Calculated properties

Compound; Symmetry; System; Functional; Remark; Result
Pt5Rh4; -; slab model of the (110) surface, film thickness ~12 Å, {100}-oriented with respect to the parent cubic axes, Ni in place of the outermost Pt; r2SCAN meta-GGA; -; magnetic moment per atom 0.78 μ_B/atom
Pt4Sr2Si3; C2; neutral Si_{Pt} (3-fold site), periodic cell with 36 atoms; DFT-LDA; -; N(E) within ~0.4 eV of EF 0.513 states/eV per atom
Al4Ga3N7; Cm; Ge_{Ga} (site 1 of 3), on 1 of 6 sublattice sites; r2SCAN meta-GGA; -; "calculated width of the largest electronic gap close to EF 3.368 eV; calculated ε(lowest unoccupied) − ε(highest occupied) 0.000 eV"
ZnAg4Mg2Ba; R-3m; -; PET-OMAD-S (machine-learned potential); -; lowest Γ-point phonon frequency excluding acoustic modes (imaginary reported as negative) 41.13 cm-1
GaRu2La5; Fmmm; -; GGA-PBEsol; -; "lattice constant a 11.01 Å; b lattice parameter 11.02 Å; cell length c 13.80 Å"
ordered Hf0.125Zr0.875N; C2/m; F_{N} (site 4 of 4), on 1 of 24 sublattice sites; r2SCAN meta-GGA; -; N(E) within ~0.4 eV of EF 0.329 states/eV per atom
ZnAg3Y4; P4/mmm; Au_{Zn}, on 1 of 4 sublattice sites; SCAN+rVV10; doubtful: it includes the strain energy of another functional's geometry; substitutional energy -1.37 eV
W2Ti2C3; C2/m; (001) slab, t_film = 10.3 Å; r2SCAN+SOC; doubtful: it includes the strain energy of another functional's geometry; E_surf 2.74 J m⁻²
chalcopyrite-type CuPN2; -; F_{N}, on 1 of 16 sublattice sites; r2SCAN0; -; "calculated width of the largest electronic gap close to EF 3.773 eV; calculated ε(lowest unoccupied) − ε(highest occupied) 3.773 eV"
Zn3Be2Se5; R3m; neutral V_{Se} (site 4 of 5), 40-atom cell, chemical potentials of the pure elements; r2SCAN+D4; -; energy of formation 5.44 eV
CoCaS2O8; C2/m; neutral Cu_{i}, periodic cell with 36 atoms; HSE06 hybrid DFT; -; "calculated ε(lowest unoccupied) − ε(highest occupied) 0.306 eV; total spin magnetic moment of the cell 8 μ_B; highest spin moment of any atom 2.707 μ_B"
Sn4SeSTe2; Pm; -; PET-MAD-S 1.6 (machine-learned potential); -; mean atomic volume 30.5 Å³ per atom